Task: estimate the a mean-field microkinetic model on rev-vdW-DF2 (worse than guessing on published processes) result for thermal ALD of Al3Ta on Al-terminated Al3Ta(110) from Ta(CH3)3Cl2, then Al(CH3)3, then H2 (doses: 10 Pa for 2 s then 100 Pa for 10 s then 100 Pa for 10 s, with 5 s purges) (remark: this model missed its lab check; growth from the precursor alone may be false; the model has no sink for the precursor's carbon, so any that stays limits growth; saturation is unsure, as dense layers rebuild the surface; no growth of Al3Ta, with solid TaC favoured; that may be false, as this functional puts deposition too far uphill).
Answer: net Al growth per cycle (100 °C) 0.00 atoms/nm² and net Ta growth per cycle (100 °C) 0.00 atoms/nm²

Q: What does a mean-field microkinetic model on r2SCAN+rVV10//rev-vdW-DF2 (worse than guessing on published processes) give for thermal ALD of CuAl2 on Al-terminated θ-CuAl2(001) from [Cu(Me-amd)]2, then Al(N(CH3)2)3, then H2 (doses: 10 Pa for 2 s then 100 Pa for 10 s then 100 Pa for 10 s, with 5 s purges, Me-amd: N,N'-dimethylacetamidinate) (remark: this model missed its lab check; growth from the precursor alone may be false; the precursor already loosens a ligand as it lands; the model has no sink for the precursor's carbon, so any that stays limits growth; saturation is unsure, as dense layers rebuild the surface; self-limited growth, off the film's composition, with solid AlN favoured)?
A: The net Al growth per cycle (300 °C) is 0.00 atoms/nm² and the net Cu growth per cycle (300 °C) is 16 atoms/nm².